According to B2GP-PLYP-D3(BJ)//ωB97X-D3(BJ), the gas-phase dissociation TiCp2Cl → TiCpCl + Cp (remark: not checked against measurements) has a bond dissociation energy at 0 K of 3.82 eV.
According to ωB97X-D3(BJ), gaseous AlH2(OH2)⁻ (singlet, in loosely held pieces, anion of: aquadihydridoaluminium) has a Hirshfeld charge on the Al atom of -0.34 e.
According to r2SCAN+rVV10, calcium- and hafnium-codoped wurtzite AlN, with 8.33% and 8.33% of cation sites occupied, respectively (stress-free, one quasi-random Al40Ca4Hf4N48 cell, single domain) (remark: not checked against measurements) has a piezoelectric constant e33 of 1.73 C/m², a piezoelectric constant e31 of -0.65 C/m², a piezoelectric constant e15 of -0.35 C/m² and a piezoelectric constant e31,f of a clamped film of -1.35 C/m².
At the DFT-r2SCAN level, interstitial O in zinc-blende SiGe in F-43m (an ordered alloy, charge 0) (remark: such values missed their lab check; one k-point can split like atoms by about 0.3 eV; the frozen core may make Si's shifts 10 to 20% too large) shows an initial-state Si 2p binding-energy shift from the perfect crystal (one atom 1.6 Å from the defect's centre) of 0.02 eV, an initial-state Si 2p binding-energy shift from the perfect crystal (one atom 3.0 Å from the defect's centre) of -0.12 eV, an initial-state Si 2p binding-energy shift from the perfect crystal (one atom 3.1 Å from the defect's centre) of -0.12 eV, an initial-state Si 2p binding-energy shift from the perfect crystal (one atom 3.5 Å from the defect's centre) of -0.05 eV, an initial-state Si 2p binding-energy shift from the perfect crystal (mean over 2 atoms 3.7 Å from the defect's centre) of 0.03 eV and an initial-state Si 2p binding-energy shift from the perfect crystal (mean over 2 atoms 4.1 Å from the defect's centre) of 0.04 eV.